[LAK on r2SCAN geometries] amorphous InZnO_x (In/Zn = 1/2), In atom (bonded to 6 O at 2.12 to 2.33 Å), melt-quench model no. 2, without defects (remark: such values missed their lab check, which had only other elements; a learned potential made the glass): ¹¹⁵In NQCC (C_Q) = -158 MHz
[HSE06 on r2SCAN geometries] amorphous InGaZnO4 (cooled at 270 K/ps), In atom (bonded to 5 O and 1 H; to 6 O without the defect; 2.08 Å from the defect) at an O vacancy holding two H (charge 0; as two H on metals; the missing O was bonded to 2 In and 2 Zn; nearest metals Zn at 1.8 Å, Zn at 2.0 Å, In at 2.2 Å, Ga at 3.4 Å and Ga at 3.5 Å) (remark: such values missed their lab check, which had only other elements; a learned potential made the glass; includes a lasting rearrangement of the glass): ¹¹⁵In NQCC (C_Q) = 245 MHz
[r2SCAN] amorphous InZnO_x (In/Zn = 5/1), In atom (neighbours O at 2.10, 2.16, 2.18, 2.25 and 2.61 Å; H at 1.91 Å; nearest metal In at 3.11 Å; 1.91 Å from the defect) at an O vacancy holding one H (charge +1; as H on metal; the missing O was bonded to 3 In; nearest metals In at 2.1 Å, In at 2.3 Å, In at 2.5 Å, In at 3.1 Å and In at 3.2 Å) (remark: such values missed their lab check, which had only other elements; a learned potential made the glass): ¹¹⁵In NQCC (C_Q) = -197 MHz, quadrupolar asymmetry parameter ηQ = 0.29
[LAK on r2SCAN geometries] amorphous InZnO_x (In/Zn = 1/1), In atom (bonded to 6 O; 2.68 Å from the defect) at interstitial H (charge +1; as a hydroxyl; nearest metals Zn at 2.2 Å, Zn at 2.4 Å, Zn at 2.5 Å, In at 2.6 Å and In at 2.7 Å) (remark: such values missed their lab check, which had only other elements; a learned potential made the glass; includes a lasting rearrangement of the glass; the sign means little, as η is near 1): ¹¹⁵In NQCC (C_Q) = -128 MHz
[LAK on r2SCAN geometries] In-Ga-Zn oxide (amorphous, 2:1:1 metal atomic ratio), In atom (bonded to 5 O and 1 H; to 6 O without the defect; 2.11 Å from the defect) at an O vacancy holding one H (charge +1; as H on metal; the missing O was bonded to 2 In, 1 Ga and 1 Zn; nearest metals In at 2.1 Å, Zn at 2.2 Å, In at 2.2 Å, Ga at 2.5 Å and Zn at 3.0 Å) (remark: such values missed their lab check, which had only other elements; a learned potential made the glass): ¹¹⁵In NQCC (C_Q) = 275 MHz
[r2SCAN] In-Ga-Zn oxide (amorphous, 3:1:2 metal atomic ratio), In atom (bonded to 6 O at 2.08 to 2.36 Å), melt-quench model no. 7, without defects (remark: such values missed their lab check, which had only other elements; a learned potential made the glass; the sign means little, as η is near 1): ¹¹⁵In NQCC (C_Q) = -282 MHz, quadrupolar asymmetry parameter ηQ = 0.95
[LAK on r2SCAN geometries] In-Ga-Zn oxide (amorphous, 4:2:3 metal atomic ratio), In atom (bonded to 5 O at 1.99 to 2.31 Å), melt-quench model no. 5, without defects (remark: such values missed their lab check, which had only other elements; a learned potential made the glass): ¹¹⁵In NQCC (C_Q) = -222 MHz
[LAK on r2SCAN geometries] amorphous InGaO_x (In/Ga = 1/1), In atom (bonded to 6 O; to 5 O without the defect; 3.72 Å from the defect) at an O vacancy (charge +2; the missing O was bonded to 2 In and 1 Ga; nearest metals Ga at 2.5 Å, In at 2.5 Å, In at 2.6 Å, Ga at 2.7 Å and In at 3.4 Å) (remark: such values missed their lab check, which had only other elements; a learned potential made the glass): ¹¹⁵In NQCC (C_Q) = -215 MHz
[r2SCAN] amorphous InGaO_x (In/Ga = 3/1), In atom (bonded to 6 O; 3.86 Å from the defect) at interstitial H (charge +1; as a hydroxyl; nearest metals In at 2.6 Å, In at 2.6 Å, Ga at 2.8 Å, In at 2.8 Å and In at 3.2 Å) (remark: such values missed their lab check, which had only other elements; a learned potential made the glass; includes a lasting rearrangement of the glass; the sign means little, as η is near 1): ¹¹⁵In NQCC (C_Q) = -114 MHz, quadrupolar asymmetry parameter ηQ = 0.92
[LAK on r2SCAN geometries] In-Ga-Zn oxide (amorphous, 5:1:6 metal atomic ratio), In atom (bonded to 6 O; to 5 O without the defect; 3.69 Å from the defect) at an O vacancy holding one H (charge -1; as H on metal; the missing O was bonded to 1 In, 1 Ga and 1 Zn; nearest metals In at 1.7 Å, In at 2.0 Å, In at 2.3 Å, Zn at 2.3 Å and Zn at 3.7 Å) (remark: such values missed their lab check, which had only other elements; a learned potential made the glass; the structure isn't a minimum in HSE06; metals trap two of the electrons, and in HSE06 such forms are almost never as stable as charge +1): ¹¹⁵In NQCC (C_Q) = -141 MHz
[r2SCAN] amorphous In-Ga-Zn oxide (In:Ga:Zn = 5:1:3), In atom (bonded to 4 O; to 5 O without the defect; 2.53 Å from the defect) at an O vacancy (charge 0; the missing O was bonded to 4 In; nearest metals In at 1.8 Å, In at 2.2 Å, In at 2.3 Å, In at 2.5 Å and In at 3.7 Å) (remark: such values missed their lab check, which had only other elements; a learned potential made the glass): ¹¹⁵In NQCC (C_Q) = 311 MHz, quadrupolar asymmetry parameter ηQ = 0.38
[HSE06 on r2SCAN geometries] In-Ga-Zn oxide (amorphous, 2:1:2 metal atomic ratio), In atom (bonded to 5 O; to 6 O without the defect; 1.98 Å from the defect) at an O vacancy (charge 0; the missing O was bonded to 1 In, 1 Ga and 1 Zn; nearest metals Ga at 1.6 Å, Zn at 1.6 Å, In at 2.0 Å, In at 3.5 Å and Ga at 3.6 Å) (remark: such values missed their lab check, which had only other elements; a learned potential made the glass; the sign means little, as η is near 1): ¹¹⁵In NQCC (C_Q) = -183 MHz
[r2SCAN with semicore states] In-Ga-Zn oxide (amorphous, 2:2:1 metal atomic ratio), In atom (bonded to 5 O at 2.12 to 2.18 Å), melt-quench model no. 1, without defects (remark: such values missed their lab check, which had only other elements; a learned potential made the glass): ¹¹⁵In NQCC (C_Q) = 334 MHz
[HSE06 on r2SCAN geometries] In-Ga-Zn oxide (amorphous, 4:1:1 metal atomic ratio), In atom (bonded to 5 O; 3.68 Å from the defect) at interstitial H (charge -1; as H on metal; nearest metals Zn at 1.7 Å, In at 2.1 Å, Ga at 2.2 Å, In at 3.2 Å and In at 3.7 Å) (remark: such values missed their lab check, which had only other elements; a learned potential made the glass; usually not the lowest form at this charge; includes a lasting rearrangement of the glass): ¹¹⁵In NQCC (C_Q) = -153 MHz
[HSE06 on r2SCAN geometries] In-Ga-Zn oxide (amorphous, 1:3:6 metal atomic ratio), In atom (bonded to 5 O; 3.93 Å from the defect) at an O vacancy (charge 0; the missing O was bonded to 1 Ga and 2 Zn; nearest metals Zn at 1.6 Å, Ga at 1.6 Å, Zn at 2.2 Å, Zn at 2.6 Å and Ga at 3.3 Å) (remark: such values missed their lab check, which had only other elements; a learned potential made the glass): ¹¹⁵In NQCC (C_Q) = 158 MHz
[r2SCAN] In-Ga-Zn oxide (amorphous, 2:3:1 metal atomic ratio), In atom (bonded to 5 O at 2.05 to 2.28 Å), melt-quench model no. 2, without defects (remark: such values missed their lab check, which had only other elements; a learned potential made the glass): ¹¹⁵In NQCC (C_Q) = -205 MHz, quadrupolar asymmetry parameter ηQ = 0.66
[LAK on r2SCAN geometries] In-Ga-Zn oxide (amorphous, 1:3:2 metal atomic ratio), In atom (bonded to 4 O; to 5 O without the defect; 2.50 Å from the defect) at an O vacancy (charge 0; the missing O was bonded to 1 In, 1 Ga and 2 Zn; nearest metals Ga at 1.4 Å, Zn at 1.4 Å, In at 2.5 Å, Zn at 2.7 Å and Zn at 3.4 Å) (remark: such values missed their lab check, which had only other elements; a learned potential made the glass): ¹¹⁵In NQCC (C_Q) = -220 MHz
[r2SCAN] amorphous InZnO_x (In/Zn = 1/3), In atom (bonded to 5 O; 3.78 Å from the defect) at an O vacancy holding one H (charge +1; as H on metal; the missing O was bonded to 2 In and 2 Zn; nearest metals In at 2.1 Å, Zn at 2.2 Å, In at 2.5 Å, Zn at 2.7 Å and Zn at 2.7 Å) (remark: such values missed their lab check, which had only other elements; a learned potential made the glass): ¹¹⁵In NQCC (C_Q) = 286 MHz, quadrupolar asymmetry parameter ηQ = 0.30
[r2SCAN] In-Ga-Zn oxide (amorphous, 10:1:1 metal atomic ratio), In atom (bonded to 5 O at 2.05 to 2.17 Å), melt-quench model no. 3, without defects (remark: such values missed their lab check, which had only other elements; a learned potential made the glass): ¹¹⁵In NQCC (C_Q) = 285 MHz, quadrupolar asymmetry parameter ηQ = 0.42
[LAK on r2SCAN geometries] amorphous In-Ga-Zn oxide (In:Ga:Zn = 3:2:1), In atom (bonded to 6 O; 3.77 Å from the defect) at an O vacancy (charge 0; the missing O was bonded to 2 In and 1 Ga; nearest metals In at 1.8 Å, In at 2.3 Å, Ga at 2.6 Å, Ga at 3.0 Å and Ga at 3.3 Å) (remark: such values missed their lab check, which had only other elements; a learned potential made the glass; it may ionize in a larger cell): ¹¹⁵In NQCC (C_Q) = -218 MHz
[r2SCAN] a-In2O3, In atom (bonded to 5 O; 3.38 Å from the defect) at interstitial H (charge -1; as H on metal; nearest metals In at 2.0 Å, In at 2.0 Å, In at 2.6 Å, In at 2.8 Å and In at 3.4 Å) (remark: such values missed their lab check, which had only other elements; a learned potential made the glass; usually not the lowest form at this charge): ¹¹⁵In NQCC (C_Q) = 310 MHz, quadrupolar asymmetry parameter ηQ = 0.47
[r2SCAN] In-Ga-Zn oxide (amorphous, 1:1:4 metal atomic ratio), In atom (bonded to 5 O; 2.48 Å from the defect) at an O vacancy holding two H (charge 0; as two H on metals; the missing O was bonded to 4 Zn; nearest metals Zn at 1.9 Å, Zn at 2.0 Å, Zn at 2.1 Å, Zn at 2.1 Å and Zn at 3.7 Å) (remark: such values missed their lab check, which had only other elements; a learned potential made the glass; includes a lasting rearrangement of the glass): ¹¹⁵In NQCC (C_Q) = 188 MHz, quadrupolar asymmetry parameter ηQ = 0.62
[LAK on r2SCAN geometries] In-Ga-Zn oxide (amorphous, 3:1:1 metal atomic ratio), In atom (bonded to 5 O; to 6 O without the defect; 2.66 Å from the defect) (the lower in coupling of 2 such) at an O vacancy (charge +2; the missing O was bonded to 4 In; nearest metals In at 2.4 Å, Ga at 2.4 Å, In at 2.6 Å, In at 2.7 Å and In at 2.7 Å) (remark: such values missed their lab check, which had only other elements; a learned potential made the glass; the structure isn't a minimum in HSE06): ¹¹⁵In NQCC (C_Q) = 146 MHz
[LAK on r2SCAN geometries] amorphous In-Zn oxide (In:Zn = 2:1), In atom (bonded to 6 O at 2.05 to 2.39 Å), defect-free, quenched sample 1 (remark: such values missed their lab check, which had only other elements; a learned potential made the glass): ¹¹⁵In NQCC (C_Q) = -290 MHz
[HSE06 on r2SCAN geometries] In-Ga-Zn oxide (amorphous, 1:4:1 metal atomic ratio), In atom (bonded to 6 O; 3.68 Å from the defect) at interstitial H (charge -1; as a hydroxyl; nearest metals Ga at 2.4 Å, Ga at 2.4 Å, Ga at 2.5 Å, In at 2.7 Å and In at 2.9 Å) (remark: such values missed their lab check, which had only other elements; a learned potential made the glass; metals trap two of the electrons, and in HSE06 such forms are almost never as stable as charge +1; includes a lasting rearrangement of the glass): ¹¹⁵In NQCC (C_Q) = -87 MHz
[r2SCAN] amorphous In-Ga-Zn oxide (In:Ga:Zn = 2:1:3), In atom (bonded to 5 O; to 6 O without the defect; 2.92 Å from the defect) at interstitial H (charge -1; as H on metal; nearest metals Zn at 1.6 Å, Zn at 1.7 Å, In at 2.9 Å, In at 3.1 Å and Zn at 3.3 Å) (remark: such values missed their lab check, which had only other elements; a learned potential made the glass; usually not the lowest form at this charge; the sign means little, as η is near 1): ¹¹⁵In NQCC (C_Q) = -152 MHz, quadrupolar asymmetry parameter ηQ = 0.98
[HSE06 on r2SCAN geometries] amorphous InGaO_x (In/Ga = 1/2), In atom (bonded to 6 O; 2.95 Å from the defect) at interstitial H (charge +1; as a hydroxyl; nearest metals Ga at 2.4 Å, Ga at 2.5 Å, In at 2.6 Å, In at 2.9 Å and In at 3.1 Å) (remark: such values missed their lab check, which had only other elements; a learned potential made the glass): ¹¹⁵In NQCC (C_Q) = -141 MHz